Calculated properties

compound, symmetry, case, theory, remark, result
Co₃OsGa, "Cm, #8", -, MACE-MPA-0 (machine-learned potential), -, ΔHf 0.04 eV/atom
(110) MgPd₂Sb surface, "Fm3̄m, #225", film thickness 6.8 Å, hybrid DFT (HSE06), -, mean density of states in a window of roughly ±0.2 eV centred on EF 0.454 states/eV per atom
(100) LaNiGe surface, "P4/nmm, #129", film thickness 4.2 Å, BLYP, doubtful: it includes the strain energy of another functional's geometry, E_surf 0.79 J m⁻²
Ta₂MoSi₂C₅, "P3m1, #156", "substitutional Al impurity at the Si site (site 1 of 2), site fraction 1/8", DFT (r2SCAN), -, mean density of states in a window of roughly ±0.4 eV centred on EF 0.381 states/eV per atom
Zn₁₂In, "I4/mmm, #139", "substitutional Ga impurity at the Zn site (site 3 of 3), doped with 4.17% gallium", BLYP, -, mean density of states in a window of roughly ±0.4 eV centred on EF 0.302 states/eV per atom
Ta₂W₂S₇Te, "P1, #1", "substitutional Nb impurity at the Ta site (4-fold site), site fraction 1/4", SevenNet-0 (machine-learned potential), doubtful: it includes the strain energy of another functional's geometry, substitution energy E_sub -0.03 eV
(110) Nb₃IrPt₂ surface, "P4/mmm, #123", film thickness 4.0 Å, vdW-DF-C09, -, mean density of states in a window of roughly ±0.2 eV centred on EF 1.166 states/eV per atom
BaSrMnO4, I4mm, "Pb substituting for Sr, 1 in 4", AM05, -, computed E_LUMO − E_HOMO 0.190 eV
(100) HfCo₂B₂ surface, "I4/mmm, #139", film thickness 6.8 Å, DFT (r2SCAN), -, mean density of states in a window of roughly ±0.2 eV centred on EF 0.624 states/eV per atom
(110) BaSrAgBi surface, "F4̄3m, #216", film thickness 5.7 Å, HSEsol, -, electron affinity (EA) 2.54 eV
HgZn3Se2Te2, P3m1, "P substituting for Se (next to 4 Zn), 1 in 8", hybrid DFT (HSE06), doubtful: it includes the strain energy of another functional's geometry, substitution energy E_sub 1.69 eV
(100) MgAg₂GeSe₄ surface, "I4̄, #82", film thickness 14.8 Å, HISS, -, computed min. direct gap 2.076 eV